Calculated properties

| Compound | System | Method | Remark | Infrared intensity (per cell, field normal to the surface) [km/mol] |
|---|---|---|---|---|
| otherwise H-terminated Si(110) | band of the rock of SiH3 bonded to Si (2 modes per cell) at the reacting site after the step Si2H6(g) → Si2H5* + H* (at two bonded surface atoms (bare Ge and bare Ge)), cell area 1.3 nm² | PBEsol | not checked against measurements; the product may have lower forms | 7.2 |